Calculations on Mo(321) with adsorbed CH3CO with rev-vdW-DF2 (remark: this method missed its lab check) yield a formation energy w.r.t. CH4(g) + H2O(g) + H2(g) of 0.58 eV.
Calculations on a Ga atom (bonded to 4 O; to 5 O without the defect; 3.14 Å from the defect) at an O vacancy holding one H (charge -1; as H on metal; the missing O was bonded to 1 In and 2 Zn; nearest metals Zn at 1.2 Å, In at 1.9 Å, Zn at 2.1 Å, Ga at 3.1 Å and Zn at 3.7 Å) in amorphous InGaZnO4 with a low mass density of 5.53 g cm⁻³ with HSE06 on r²SCAN geometries (remark: such values missed their lab check; a learned potential made the glass; metals trap two of the electrons, and in HSE06 such forms are almost never as stable as charge +1; includes a lasting rearrangement of the glass) yield a gallium-71 quadrupolar coupling C_Q of -10.6 MHz.
Calculations on an Al atom (bonded to 3 N, and to O of the surface) of intact adsorbed Al(NMe2)3 on amorphous Al2O3 bearing 7.2 OH groups per square nanometer (at a coverage of 0.90/nm²) with PBEsol ΔSCF on r²SCAN+rVV10 geometries (remark: not checked against measurements; one small patch, and a learned potential made the glass; the surface is metastable, as it has a lower form; at best metastable, as a reacted form is lower; a bond of the surface opens) yield a core-level Al 2p3/2 binding-energy shift (relative to Al bonded to 3 N in gaseous Al(NMe2)3) of 0.10 eV.
Calculations on the V–Br pair (neutral atoms, isolated) (head-on approach along the lowest potential curve found, at the stated c.m. energy) with scalar-relativistic r²SCAN (remark: not checked against measurements) yield a r_min at 300 eV of 0.795 Å, a r_min at 1000 eV of 0.550 Å and a r_min at 3000 eV of 0.3841 Å.
Calculations on substitutional Be on the Al site at the 180° domain wall lying in the (10-10) plane of wurtzite AlN (IDB*-type inversion domain wall (zigzag), defect in the -1 charge state, areal defect density 1/185 Å⁻², flat-wall migration) with HSE06 on r²SCAN+rVV10 geometries (remark: not checked against measurements; uncorrected for its images' field, which can attract the wall) yield an energy barrier for the domain wall to step through the defect in the easier direction of 5.352 eV, an E_a for the wall step through the defect, harder direction of 5.546 eV, a ΔE_barrier for the DW to pass the defect, overall, easier direction of 6.106 eV and a highest overall energy barrier for domain-wall motion past the defect in the harder direction of 6.106 eV.
With r²SCAN+rVV10, we obtain for SiCl4/Re(0001), clean surface (coverage 0.95 per nm², reacted: split into SiCl3 (on Re) and Cl (on Re), 1 Si-Cl bond opened) (remark: this method missed its lab check; other products may be lower) a reaction energy for chemisorption from the gas, with reaction at the surface (negative = exothermic) of -3.03 eV.
With transition-state theory on PBEsol, we obtain for a single Rh adatom on one layer of pseudomorphic Cu on Rh(111) (remark: not checked against measurements; the added element's arrangement is assumed; the prefactor is assumed, and may be tenfold off; only a scale, as the barrier is under 3 kT) a Γ_ex per path for adatom exchange with a surface atom at 250 °C of 2.1e+11 s⁻¹ and a Γ_ex per path for adatom exchange with a surface atom at 400 °C of 3.8e+11 s⁻¹.
With detailed balance with unit sticking on r²SCAN+rVV10//rev-vdW-DF2, we obtain for Ir(111) with adsorbed CH3CH2OH (remark: the same calculation in rev-vdW-DF2 missed its lab check on binding energies) a log10 k_des(200 °C) in s⁻¹ of 6.6, a log10 k_des(300 °C) in s⁻¹ of 8.2 and a log10 k_des(400 °C) in s⁻¹ of 9.4.
Calculations on the third intermediate in the aqueous cleavage of the Si-O bond of SiF3-OB(OH)3⁻ (a cluster model of borosilicate glass) by OH⁻ (3 further explicit waters, etchant at 1 mol/L, associative path; at this point: adduct) with B3LYP-D4/C-PCM (remark: continuum solvation is poor at so high a charge) yield an internuclear distance of the scissile Si–O bond to the leaving group of 1.936 Å.
Calculations on the reaction HfCp(NMe2)3 → C11H22HfN3* + H* (by C-H scission; HfCp(NMe2)3 = (cyclopentadienyl)tris(dimethylamido)hafnium) at a full inhibitor layer of trichloro(propyl)silane (bound by Si(nPr)Cl3 → SiC3H7* + 3 Cl*; 1.3 per nm²) on bare W(110) (1.48 nm² cell, gas at 10 Pa) with transition-state theory on r²SCAN+rVV10 (remark: not checked against measurements; the inhibitors move aside, over an unknown barrier; with estimated vibrations) yield an Arrhenius activation energy of the reaction from the adsorbed state at 250 °C of 0.56 eV, a lg(A/s⁻¹) for the forward reaction of the adsorbed reactant, T = 250 °C of 13.1, a decadic logarithm of the rate coefficient in s⁻¹ for reaction out of the adsorbed state at 250 °C of 7.8, a log10 of the reverse rate constant in s⁻¹ at 250 °C of 2.0 and a log10 of the probability of reaction per gas-surface collision at 250 °C of -5.7.
With scalar-relativistic r²SCAN, we obtain for the Xe–La pair (neutral atoms, isolated) (lowest electronic state found, relative to the separated-atom limit) (remark: not checked against measurements; r2SCAN's free La atom has a configuration that isn't the lowest in CCSD(T)) a pair interaction energy at an interatomic distance of 1.2 Å of 170.7 eV, a pair interaction energy at an interatomic distance of 1.3 Å of 123.5 eV, a pair interaction energy at an interatomic distance of 1.4 Å of 89.81 eV, a pair interaction energy at an interatomic distance of 1.5 Å of 65.42 eV, a pair interaction energy at an interatomic distance of 1.6 Å of 47.41 eV and a pair interaction energy at an interatomic distance of 1.8 Å of 24.58 eV.
Calculations on MoOCl4 adsorbed on a full inhibitor layer of pyridine (bound by pyridine → C5H4N* + ½ H2; 4.5 per nm²), less one molecule per cell, on bare TiN(100) (1.78 nm² cell) with transition-state theory on r²SCAN+rVV10 (remark: not checked against measurements; with estimated vibrations) yield an Arrhenius activation energy E_a,des for desorption of the intact molecule, T = 400 °C of 2.92 eV, a log10 A (s⁻¹), molecular desorption, 400 °C of 18.3, a log10 of the molecular desorption rate constant in s⁻¹ at 250 °C of -9.9, a log10 of the molecular desorption rate constant in s⁻¹ at 400 °C of -3.5 and a log10 of the molecular desorption rate constant in s⁻¹ at 550 °C of 0.4.